Relaxed structures from a DFT study of Cr on Cd's site in Mg3CdTe4 (P-43m)

They can include metastable forms and reference structures, such as a clean host or a free molecule. Learned potentials proposed many of the starting structures, and made any amorphous part.

A periodic cell (Cd5CrMg18Te24, charge -2, net moment 4 μB), relaxed in DD-RSH-CAM:
48
Lattice="6.4584 -6.4584 6.4584 6.4584 -6.4584 -6.4584 6.4584 12.9167 0" pbc="T T T"
Te 8.036 -4.846 -4.834
Te 11.257 -1.671 -4.821
Te 8.087 1.65 -4.823
Te 11.31 4.803 -4.809
Mg 9.633 -6.444 -3.283
Mg 6.437 -3.258 -3.251
Mg 9.68 -0.004 -3.253
Mg 9.721 6.428 -3.273
Mg 12.934 3.228 -3.234
Te 11.261 -4.823 -1.677
Te 8.094 -1.641 -1.658
Te 8.096 4.798 -1.68
Te 14.584 4.788 -1.656
Te 11.235 8.119 -1.658
Te 14.551 -1.652 -1.637
Te 4.807 1.628 -1.637
Te 11.27 1.618 -1.644
Cd 12.889 -6.481 0
Mg 9.682 -3.245 -0.022
Mg 16.178 -3.201 0.033
Cd 6.454 -0.02 -0.013
Cd 12.905 -0.014 -0.003
Cr 19.332 -0.021 -0.015
Mg 3.176 3.177 0.031
Mg 9.675 3.229 -0.019
Mg 16.186 3.181 -0.041
Cd 12.905 6.449 -0.018
Cd 6.471 6.459 0.003
Mg 9.627 9.718 -0.04
Te 8.113 -4.79 1.645
Te 4.799 -1.636 1.613
Te 11.259 -1.647 1.632
Te 8.089 1.628 1.623
Te 14.558 1.618 1.614
Te 11.241 4.777 1.65
Te 11.241 -8.112 1.66
Te 8.121 8.097 1.665
Mg 6.442 -3.232 3.22
Mg 12.907 -3.243 3.228
Mg 9.678 -0.001 3.239
Mg 6.445 3.222 3.223
Mg 12.919 3.224 3.224
Mg 9.636 -6.491 3.256
Mg 9.721 6.474 3.262
Te 4.854 -4.829 4.806
Te 8.103 -1.656 4.802
Te 11.259 1.646 4.804
Te 14.503 4.818 4.811

A periodic cell (Cd5CrMg18Te24, charge +4, net moment 2 μB), relaxed in DD-RSH-CAM:
48
Lattice="6.4584 -6.4584 6.4584 6.4584 -6.4584 -6.4584 6.4584 12.9167 0" pbc="T T T"
Cr 6.454 -6.445 -6.448
Te 8.045 -4.871 -4.862
Te 11.33 4.897 -4.875
Te 11.272 -1.66 -4.837
Te 8.088 1.681 -4.832
Mg 9.685 -0.018 -3.263
Mg 13.006 3.206 -3.253
Mg 9.727 -6.553 -3.241
Mg 6.365 -3.209 -3.245
Mg 6.459 3.243 -3.213
Mg 9.654 6.538 -3.243
Te 11.227 -4.818 -1.686
Te 8.09 -1.678 -1.705
Te 11.266 1.688 -1.715
Te 8.13 4.842 -1.681
Te 8.11 -8.11 -1.638
Te 14.497 -1.616 -1.615
Te 4.861 1.609 -1.626
Te 11.257 8.104 -1.631
Te 1.548 -1.531 -1.497
Te 17.781 1.569 -1.541
Cd 6.459 -6.457 -0.083
Mg 16.114 -3.237 -0.065
Mg 3.273 3.239 -0.078
Cd 12.894 -6.419 0.022
Mg 3.245 -3.227 0.011
Mg 9.662 -3.244 -0.025
Cd 6.52 -0.029 -0.012
Cd 12.851 0.027 -0.01
Mg 9.696 3.242 -0.041
Mg 16.116 3.237 0.035
Cd 6.505 6.404 0.01
Te 11.225 -8.065 1.639
Te 4.869 -1.682 1.645
Te 11.231 -1.638 1.64
Te 8.132 1.642 1.636
Te 14.499 1.67 1.643
Te 8.148 8.077 1.639
Te 8.077 -4.858 1.676
Te 11.307 4.829 1.677
Mg 6.475 3.215 3.229
Mg 9.696 -6.445 3.279
Mg 6.517 -3.217 3.264
Mg 9.686 -0.006 3.282
Mg 12.907 3.224 3.29
Mg 9.657 6.401 3.252
Te 8.069 -1.609 4.869
Te 11.3 1.624 4.863

A periodic cell (Cd5CrMg18Te24, charge -2, net moment 4 μB), relaxed in DD-RSH-CAM:
48
Lattice="6.4584 -6.4584 6.4584 6.4584 -6.4584 -6.4584 6.4584 12.9167 0" pbc="T T T"
Cr 6.476 -6.445 -6.449
Te 8.081 -4.819 -4.807
Te 11.27 -1.649 -4.818
Te 8.102 1.664 -4.811
Te 11.301 4.839 -4.828
Mg 12.912 3.258 -3.257
Mg 9.715 6.445 -3.259
Mg 9.664 -6.438 -3.249
Mg 6.459 -3.243 -3.238
Mg 12.912 -3.226 -3.228
Mg 9.69 0.009 -3.238
Mg 6.447 3.224 -3.224
Te 8.123 -8.124 -1.664
Te 4.797 -4.798 -1.653
Te 8.101 4.803 -1.662
Te 11.276 -4.806 -1.646
Te 8.104 -1.628 -1.643
Te 14.558 -1.642 -1.644
Te 4.812 1.635 -1.635
Te 11.282 1.642 -1.646
Mg 9.719 -9.714 -0.033
Cd 12.914 -6.48 0.013
Mg 9.686 -3.227 0.006
Mg 16.178 -3.192 0.028
Cd 6.44 -0.015 0.003
Cd 12.929 0.003 -0.006
Mg 3.194 3.198 0.028
Mg 9.682 3.225 -0.002
Cd 12.92 6.447 0
Cd 6.475 6.47 -0.001
Mg 9.649 9.713 -0.036
Te 4.802 -1.643 1.634
Te 11.279 -1.63 1.639
Te 8.088 1.631 1.636
Te 14.559 1.643 1.63
Te 11.254 -8.109 1.665
Te 8.113 -4.784 1.662
Te 11.243 4.786 1.663
Te 8.11 8.11 1.656
Mg 6.426 -3.247 3.243
Mg 9.681 -0.003 3.238
Mg 12.93 3.24 3.24
Mg 9.646 -6.484 3.256
Mg 9.713 6.489 3.255
Te 4.848 -4.838 4.835
Te 8.103 -1.658 4.803
Te 11.263 1.647 4.81
Te 14.518 4.83 4.828

A periodic cell (Cd5CrMg18Te24, net moment 4 μB), relaxed in HSE06:
48
Lattice="6.4584 -6.4584 6.4584 6.4584 -6.4584 -6.4584 6.4584 12.9167 0" pbc="T T T"
Te 7.949 -4.826 -4.835
Te 11.263 -1.65 -4.825
Te 8.096 1.654 -4.844
Te 11.413 4.822 -4.816
Mg 9.624 -6.433 -3.259
Mg 6.423 -3.186 -3.19
Mg 12.929 -3.213 -3.223
Mg 9.674 0.007 -3.248
Mg 6.458 3.221 -3.226
Mg 12.954 3.182 -3.177
Mg 9.75 6.437 -3.24
Te 11.271 -4.823 -1.668
Te 8.098 4.831 -1.659
Te 8.13 -8.111 -1.613
Te 8.099 -1.615 -1.62
Te 14.597 -1.637 -1.629
Te 4.788 1.64 -1.638
Te 11.281 1.605 -1.617
Te 11.26 8.109 -1.612
Mg 9.766 -9.706 -0.007
Cd 12.901 -6.439 -0.014
Mg 9.703 -3.232 -0.006
Mg 16.207 -3.21 0.023
Cd 6.438 0.019 -0.004
Cd 12.947 -0.017 0.006
Cr 19.359 -0.005 0
Mg 3.174 3.199 0.017
Mg 9.667 3.229 -0.021
Cd 6.469 6.436 0.017
Cd 12.916 6.443 -0.007
Mg 9.615 9.706 -0.02
Te 8.094 -4.82 1.615
Te 4.769 -1.615 1.608
Te 11.297 -1.635 1.631
Te 8.094 1.641 1.637
Te 14.611 1.61 1.618
Te 11.283 4.798 1.627
Te 11.269 -8.056 1.652
Te 8.113 8.06 1.654
Mg 6.467 -3.176 3.166
Mg 9.692 0.001 3.229
Mg 12.92 3.171 3.19
Mg 9.63 -6.462 3.255
Mg 9.757 6.468 3.255
Te 4.964 -4.824 4.823
Te 8.087 -1.622 4.821
Te 11.297 1.62 4.835
Te 14.425 4.833 4.822

A periodic cell (Cd5CrMg18Te24, charge +2, net moment 2 μB), relaxed in DD-RSH-CAM:
48
Lattice="6.4584 -6.4584 6.4584 6.4584 -6.4584 -6.4584 6.4584 12.9167 0" pbc="T T T"
Cr 6.459 -6.446 -6.435
Te 8.058 -4.846 -4.852
Te 11.312 4.873 -4.872
Te 11.265 -1.664 -4.825
Te 8.105 1.668 -4.826
Mg 9.683 0.001 -3.261
Mg 9.733 -6.539 -3.212
Mg 6.376 -3.188 -3.213
Mg 12.994 3.19 -3.219
Mg 9.645 6.526 -3.215
Te 11.246 -4.818 -1.671
Te 8.105 -1.664 -1.681
Te 11.268 1.665 -1.687
Te 8.124 4.816 -1.665
Te 14.509 -1.624 -1.631
Te 4.854 1.612 -1.63
Te 17.782 1.578 -1.555
Te 14.559 4.813 -1.635
Te 11.265 8.105 -1.634
Te 1.538 -1.535 -1.513
Mg 16.101 -3.257 -0.082
Mg 3.277 3.255 -0.083
Cd 6.453 -6.454 0.001
Cd 12.897 -6.409 0
Mg 9.688 -3.224 -0.006
Cd 6.505 -0.028 0.002
Cd 12.872 0.032 0.004
Mg 9.685 3.221 -0.007
Cd 6.476 6.404 -0.004
Mg 9.69 9.672 0.023
Mg 9.665 -9.657 0.057
Te 11.253 -8.056 1.646
Te 8.101 -4.832 1.63
Te 4.844 -1.685 1.646
Te 11.265 -1.631 1.632
Te 8.108 1.63 1.636
Te 14.526 1.671 1.648
Te 11.288 4.816 1.633
Te 8.123 8.064 1.643
Mg 9.68 -6.417 3.248
Mg 6.545 -3.223 3.229
Mg 12.909 -3.213 3.217
Mg 9.69 0.002 3.232
Mg 6.459 3.211 3.212
Mg 12.869 3.229 3.248
Mg 9.674 6.376 3.226
Te 8.083 -1.612 4.846
Te 11.299 1.619 4.847

A periodic cell (Cd5CrMg18Te24, charge +2, net moment 2 μB), relaxed in r2SCAN+rVV10 with forces of up to 0.18 eV/Å left:
48
Lattice="6.4584 -6.4584 6.4584 6.4584 -6.4584 -6.4584 6.4584 12.9167 0" pbc="T T T"
Cr 6.44 -6.43 -6.413
Te 7.98 -4.94 -4.94
Te 11.397 4.944 -4.949
Te 11.267 -1.662 -4.833
Te 8.105 1.661 -4.831
Mg 9.686 -0.001 -3.26
Mg 9.711 -6.519 -3.229
Mg 6.405 -3.21 -3.23
Mg 12.967 3.207 -3.233
Mg 9.668 6.509 -3.232
Te 11.249 -4.827 -1.668
Te 8.101 -1.659 -1.676
Te 11.274 1.657 -1.681
Te 8.125 4.818 -1.668
Te 4.806 -4.807 -1.636
Te 14.518 -1.614 -1.62
Te 4.854 1.61 -1.613
Te 14.556 4.812 -1.638
Te 1.496 -1.494 -1.471
Te 17.856 1.513 -1.499
Mg 16.122 -3.237 -0.06
Mg 3.251 3.237 -0.06
Mg 9.676 -9.67 0.046
Cd 12.899 -6.408 0
Mg 9.689 -3.225 -0.009
Cd 6.504 -0.03 0.005
Cd 12.869 0.031 0.001
Mg 9.689 3.218 -0.011
Cd 6.475 6.406 -0.001
Cd 12.91 6.461 -0.001
Mg 9.694 9.672 0.05
Te 8.088 -4.831 1.627
Te 4.848 -1.667 1.648
Te 11.272 -1.629 1.631
Te 8.103 1.631 1.632
Te 11.286 4.827 1.626
Te 8.11 8.065 1.644
Te 11.257 -8.061 1.651
Te 14.525 1.67 1.654
Mg 9.68 -6.4 3.248
Mg 6.524 -3.231 3.24
Mg 12.909 -3.221 3.217
Mg 9.689 0.002 3.23
Mg 6.457 3.216 3.216
Mg 12.854 3.235 3.248
Mg 9.686 6.396 3.236
Te 8.077 -1.615 4.85
Te 11.3 1.618 4.853

A periodic cell (Cd5CrMg18Te24, net moment 4 μB), relaxed in DD-RSH-CAM:
48
Lattice="6.4584 -6.4584 6.4584 6.4584 -6.4584 -6.4584 6.4584 12.9167 0" pbc="T T T"
Te 7.986 -4.812 -4.821
Te 11.263 -1.649 -4.82
Te 8.095 1.653 -4.836
Te 11.378 4.811 -4.808
Mg 9.638 -6.431 -3.251
Mg 6.43 -3.188 -3.192
Mg 12.928 -3.213 -3.225
Mg 9.675 0.008 -3.246
Mg 6.457 3.223 -3.228
Mg 12.947 3.186 -3.182
Mg 9.736 6.435 -3.235
Te 11.274 -4.816 -1.664
Te 8.095 4.825 -1.656
Te 8.128 -8.108 -1.623
Te 8.104 -1.617 -1.622
Te 14.599 -1.643 -1.634
Te 4.787 1.649 -1.643
Te 11.279 1.608 -1.619
Te 11.26 8.108 -1.622
Mg 9.751 -9.699 -0.008
Cd 12.906 -6.441 -0.013
Mg 9.702 -3.231 -0.004
Mg 16.194 -3.218 0.024
Cd 6.437 0.022 -0.004
Cd 12.946 -0.02 0.006
Cr 19.362 -0.004 0.001
Mg 3.186 3.208 0.018
Mg 9.668 3.229 -0.019
Cd 6.466 6.439 0.014
Cd 12.917 6.445 -0.005
Mg 9.629 9.699 -0.019
Te 8.098 -4.815 1.624
Te 4.77 -1.618 1.615
Te 11.292 -1.639 1.635
Te 8.098 1.645 1.642
Te 14.611 1.613 1.621
Te 11.278 4.794 1.635
Te 11.27 -8.067 1.652
Te 8.111 8.07 1.652
Mg 9.644 -6.462 3.25
Mg 6.462 -3.181 3.172
Mg 9.691 0 3.229
Mg 12.922 3.172 3.192
Mg 9.742 6.468 3.247
Te 4.925 -4.814 4.812
Te 8.092 -1.63 4.817
Te 11.288 1.627 4.829
Te 14.459 4.82 4.81
